DFT results

r2SCAN+rVV10 gives orthorhombic Ni2Si(001)/monoclinic As2Se3(010) a d_min (film–substrate) of 2.27 Å and an interface dipole Δ of -0.02 eV.
DFT-r2SCAN gives crystalline Ru3Al/amorphous HfO2, with 7 O/nm² at the interface (remark: a learned potential made the glass; this method failed its lab check) an effective metal work function of 4.714 eV.
r2SCAN+rVV10 gives rhombohedral AlF3(10-11)/orthorhombic Te2SO7(010) a separation work of 0.50 J m⁻², a d_min (film–substrate) of 1.90 Å and an interface dipole Δ of 2.47 eV.
r2SCAN+rVV10 with HSE06 band edges gives cubic ZnTe(100) covered by cubic GaSb(100), lattice match 2 (remark: this method missed its lab check) a conduction band discontinuity ΔEc (positive if higher in GaSb) of -0.90 eV. As measured, the interface of GaSb with ZnTe has a conduction band offset of 1.25 eV (in size, crystalline ZnTe on GaSb(110), photoemission).
r2SCAN+rVV10 gives cubic MgPd(110)/cubic YNiBi(110) (remark: this method failed a lab check: work of separation) a separation work of 2.19 J m⁻².
r2SCAN+rVV10 gives cubic In2O3(110)/cubic BeS(110) a separation work of 2.15 J m⁻², a d_min (film–substrate) of 1.57 Å and an interface dipole Δ of -2.17 eV.
DFT-r2SCAN predicts that P substituting for Si at the type-A NiSi2(111)/Si(111) interface (1.95×10¹⁴ cm⁻²) (remark: a lone dopant may differ; an idealized interface; this method failed its lab check) has a segregation energy from bulk Si of -0.46 eV, an interfacial segregation energy relative to bulk NiSi2 of -0.78 eV and a partition energy in NiSi2 relative to Si of 0.32 eV.
r2SCAN+rVV10 predicts that Au(111) deposited on ilmenite-structured MgTiO3(10−14) has an equilibrium interface separation deq of 2.05 Å.
r2SCAN+rVV10 gives tetragonal AgGaTe2(110)/tetragonal ZrSiO4(110) a separation work of 0.40 J m⁻², a d_min (film–substrate) of 1.99 Å and an interface dipole Δ of 0.11 eV.
HSE06 + SOC predicts that the In0.4375Ga0.5625P/GaAs interface, pseudomorphic on AlAs0.625P0.375(001) has a conduction band discontinuity ΔEc (positive if higher in GaAs) of -0.156 eV, a valence band discontinuity ΔEv (positive if higher in In0.4375Ga0.5625P) of -0.498 eV, a computed band gap Eg of In0.4375Ga0.5625P of 2.021 eV and a computed band gap Eg of GaAs of 1.368 eV.
dielectric-dependent PBE0 gives amorphous Ca0.9Si0.1O1.1 on GaN (remark: a learned potential made the glass) a computed insulator band gap of 5.271 eV.
a dielectric-dependent hybrid + SOC predicts that the Ca0.5Pb0.5Sn0.75Ge0.25O3/LaAlO3 interface, pseudomorphic on NdGaO3(001) has a valence band discontinuity ΔEv (positive if higher in Ca0.5Pb0.5Sn0.75Ge0.25O3) of 0.932 eV, a computed band gap Eg of Ca0.5Pb0.5Sn0.75Ge0.25O3 of 3.126 eV and a computed band gap Eg of LaAlO3 of 5.436 eV.